DFT results

Calculations on Zr3Mo2TeS9 (P312) with r2SCAN+rVV10 yield a calculated E_gap of 0.38 eV.

With HSE06, we obtain for mercury dithiocyanate (C2/m) a calculated E_gap of 3.46 eV.

With HSE06, we obtain for Hg2SnSe4 (I-4) a calculated E_gap of 1.01 eV.

With HSE06, we obtain for BaCaLu2F10 (I4/mmm) a calculated E_gap of 9.05 eV.

Calculations on calcium metaborate (I-4) with HSE06 yield a calculated E_gap of 8.71 eV.

With HSE06, we obtain for W2O5Cl2 (C2/m) a calculated E_gap of 2.56 eV.

Calculations on potassium sulfocyanide (Cm) with HSE06 yield a calculated E_gap of 5.54 eV.

Calculations on Li2NiP2 (P2_1/c) with r2SCAN yield a calculated E_gap of 0.00 eV.

With HSE06, we obtain for Cs2TlBi (Fm-3m) a calculated E_gap of 0.44 eV.

Calculations on NaMgVO4 (Cmcm) with HSE06 yield a calculated E_gap of 5.28 eV.

With r2SCAN, we obtain for Au4TlPbSb2 (Pm) a calculated E_gap of 0.00 eV.

With HSE06, we obtain for CsPbBiS3 (P2_1/m) a calculated E_gap of 1.60 eV.